DFT results

1. hexagonal AuBaP (P6̄m2): r²SCAN-L electronic density of states near the Fermi level (within about 0.2 eV) 0.090 states/eV per atom
2. Sc2Pd4ZnIn (R-3m): DFT-r2SCAN electronic density of states near the Fermi level (within about 0.2 eV) 0.507 states/eV per atom
3. orthorhombic silicon diselenide (Ibam), -1.5% uniaxial strain parallel to [100]: rev-vdW-DF2 (remark: doubtful: it relaxed to a cell whose proportions differ from the given one's by over 8%) orientationally averaged effective hole mass (harmonic average) 1.202 m0, E(ε) − E(0) 0.167 meV atom⁻¹, longitudinal stress in uniaxial tension (+) or compression (−) -0.102 GPa
4. monoclinic CaIn₂O₆Si (Cc), at 8 GPa: DFT-r2SCAN length of lattice vector a 10.60 angstrom, b-axis lattice constant 8.835 angstrom, lattice constant c 5.480 angstrom, calculated density 5.370 g/cm³, mean nearest-neighbour distance 1.881 angstrom, shortest bond length from O to its first coordination sphere 1.608 angstrom
5. Fe9Al8In4 (P1): WC theoretical bandgap 0.00 eV
6. rhombohedral CaO₈Se₂Tl₂ (R3̄m): SevenNet-0 (machine-learned potential) C44 1.22 GPa, VRH Poisson's ratio 0.400
7. CaAu5Si2 (Immm), +1% uniaxial strain along [010]: DFT (LDA) electronic density of states near the Fermi level (within about 0.2 eV) 0.319 states/eV per atom, E(ε) − E(0) 0.906 meV atom⁻¹, longitudinal stress in uniaxial tension (+) or compression (−) 1.602 GPa
8. trigonal AlAu₆La₂ (P3̄m1), +1.6% uniaxial strain parallel to [0001]: DFT-HSE06 cell volume per atom 21.8 Å^3/atom